Computed values

formula & system & functional & remark & result \\
\hline
bare TiN(100) surface & reaction HCOOH → CHO2* + H* (by C-H scission, on the surface's metal atoms), 1.16 nm² cell, gas at 10 Pa & transition-state theory on optB88-vdW//r2SCAN+rVV10 & r2SCAN+rVV10 missed its lab check on sticking probabilities; assumes that the H is carried off; with estimated vibrations & common logarithm of the net per-site reaction rate in s⁻¹ at 150 °C, competition from other reactions ignored -0.8; common logarithm of the net per-site reaction rate in s⁻¹ at 250 °C, competition from other reactions ignored -0.5; common logarithm of the net per-site reaction rate in s⁻¹ at 350 °C, competition from other reactions ignored -0.4; common logarithm of the net per-site reaction rate in s⁻¹ at 450 °C, competition from other reactions ignored -0.3 \\
a-HfO2 slab with 6.7 surface OH per nm² & reaction OH* + nPrCOOH → C4H7O2* + H2O (nPrCOOH = butanoic acid), 1.19 nm² cell, gas at 10 Pa & transition-state theory on HSE06-D3(BJ)//r2SCAN+rVV10 & r2SCAN+rVV10 missed its lab check on sticking probabilities; an upper limit; no saddle was found; one patch of a glass that a learned potential made; other bonds change too; with estimated vibrations & common logarithm of the net per-site reaction rate in s⁻¹ at 150 °C, competition from other reactions ignored 4.4; common logarithm of the net per-site reaction rate in s⁻¹ at 250 °C, competition from other reactions ignored 4.4; common logarithm of the net per-site reaction rate in s⁻¹ at 350 °C, competition from other reactions ignored 4.3; common logarithm of the net per-site reaction rate in s⁻¹ at 450 °C, competition from other reactions ignored 4.3 \\
bare Ru(0001) & reaction Zr(NMe2)4 → Zr(NMe2)3* + NMe2* (Zr(NMe2)4 = tetrakis(dimethylamido)zirconium), 1.01 nm² cell, gas at 10 Pa & transition-state theory on optB88-vdW//r2SCAN+rVV10 & r2SCAN+rVV10 missed its lab check on sticking probabilities; crowded by its periodic images; the product can fall back, so it assumes a further step that takes 1 s; with estimated vibrations & common logarithm of the net per-site reaction rate in s⁻¹ at 150 °C, competition from other reactions ignored 1.2; common logarithm of the net per-site reaction rate in s⁻¹ at 250 °C, competition from other reactions ignored 1.0; common logarithm of the net per-site reaction rate in s⁻¹ at 350 °C, competition from other reactions ignored 0.8; common logarithm of the net per-site reaction rate in s⁻¹ at 450 °C, competition from other reactions ignored 0.7 \\
bare W(110) & reaction EtOH → OEt* + H* (by O-H scission; EtOH = ethanol), 1.13 nm² cell, gas at 10 Pa & transition-state theory on optB88-vdW//r2SCAN+rVV10 & r2SCAN+rVV10 missed its lab check on sticking probabilities & common logarithm of the net per-site reaction rate in s⁻¹ at 150 °C, competition from other reactions ignored 4.6; common logarithm of the net per-site reaction rate in s⁻¹ at 250 °C, competition from other reactions ignored 4.5; common logarithm of the net per-site reaction rate in s⁻¹ at 350 °C, competition from other reactions ignored 4.5; common logarithm of the net per-site reaction rate in s⁻¹ at 450 °C, competition from other reactions ignored 4.4 \\
methylated amorphous SiO2 with 2.8 Si-CH3/nm² and 1.4 OH/nm² (model of SiOCH) & reaction O-H* + HfCl4 → O-HfCl3* + HCl at a full inhibitor layer of (dimethylamino)trimethylsilane (bound by SiMe3(NMe2) + H* → SiC3H9* + C2H7N; 0.7 per nm²), 1.45 nm² cell, gas at 10 Pa & transition-state theory on r2SCAN+rVV10 & not checked against measurements; one patch of a glass that a learned potential made; the slab may have a lower form; with estimated vibrations & common logarithm of the net per-site reaction rate in s⁻¹ at 150 °C, competition from other reactions ignored -2.1; common logarithm of the net per-site reaction rate in s⁻¹ at 250 °C, competition from other reactions ignored -1.7; common logarithm of the net per-site reaction rate in s⁻¹ at 350 °C, competition from other reactions ignored -1.4 \\
amorphous Si3N4, surface groups: 4.3 NH2/nm² + 4.3 NH/nm² & reaction N-H* + Hf(NO3)4 → N-Hf(NO3)3* + HNO3 at a full inhibitor layer of acetic acid (bound by AcOH + NH2* → C2H3O2* + NH3; 4.3 per nm²), less one molecule per cell,, 1.16 nm² cell, gas at 10 Pa & transition-state theory on ωB97M-V//r2SCAN+rVV10 & not checked against measurements; its edge-sharing tetrahedra may be unusually reactive; one patch of a glass that a learned potential made; the slab has a lower form; with estimated vibrations & common logarithm of the net per-site reaction rate in s⁻¹ at 150 °C, competition from other reactions ignored -3.9; common logarithm of the net per-site reaction rate in s⁻¹ at 250 °C, competition from other reactions ignored -1.8; common logarithm of the net per-site reaction rate in s⁻¹ at 350 °C, competition from other reactions ignored -2.0 \\
Cu2O(100) with 5.6 bridging OH per nm² (a model of copper's native oxide), carrying the product of O-H* + Ru(PhEt)(Et-chd) → O-Ru(PhEt)(Et-chd·H)* & reaction Ru(PhEt)(Et-chd·H)* + H2 → RuH(PhEt)* + Et-chd·H2, 1.43 nm² cell, gas at 10 Pa & transition-state theory on rev-vdW-DF2//r2SCAN+rVV10 & not checked against measurements; a lower path may exist; a spin crossing wasn't calculated; an unconfirmed saddle; its electronic state is in doubt; the path was followed in a higher electronic state; the saddle may be that of another motion; with estimated vibrations & common logarithm of the net per-site reaction rate in s⁻¹ at 150 °C, competition from other reactions ignored -8.1; common logarithm of the net per-site reaction rate in s⁻¹ at 250 °C, competition from other reactions ignored -5.8; common logarithm of the net per-site reaction rate in s⁻¹ at 350 °C, competition from other reactions ignored -4.2; common logarithm of the net per-site reaction rate in s⁻¹ at 450 °C, competition from other reactions ignored -3.1 \\
amorphous Al2O3 with 7.2 OH per nm² & reaction C4H11O3Si* + H* → C4H10 + H2O3Si* at a full inhibitor layer of butyltrihydroxysilane (bound by Si(nBu)(OH)3 + OH* → SiC4H11O3* + H2O; 3.6 per nm²), 1.11 nm² cell & transition-state theory on rev-vdW-DF2//r2SCAN+rVV10 & r2SCAN+rVV10 missed its lab check on layers' densities and losses; a higher saddle may lie on the way; one patch of a glass that a learned potential made; the slab has a lower form & common logarithm of the net per-site reaction rate in s⁻¹ at 150 °C, competition from other reactions ignored -8.5; common logarithm of the net per-site reaction rate in s⁻¹ at 250 °C, competition from other reactions ignored -4.4; common logarithm of the net per-site reaction rate in s⁻¹ at 350 °C, competition from other reactions ignored -1.7; common logarithm of the net per-site reaction rate in s⁻¹ at 450 °C, competition from other reactions ignored 0.3 \\
bare Cu(111) slab & reaction WCl5 → WCl4* + Cl*, 0.88 nm² cell, gas at 10 Pa & transition-state theory on rev-vdW-DF2//r2SCAN+rVV10 & this method missed its lab check on sticking probabilities; the product can fall back, so it assumes a further step that takes 1 s & common logarithm of the net per-site reaction rate in s⁻¹ at 150 °C, competition from other reactions ignored 2.9; common logarithm of the net per-site reaction rate in s⁻¹ at 250 °C, competition from other reactions ignored 2.4; common logarithm of the net per-site reaction rate in s⁻¹ at 350 °C, competition from other reactions ignored 2.0; common logarithm of the net per-site reaction rate in s⁻¹ at 450 °C, competition from other reactions ignored 0.8 \\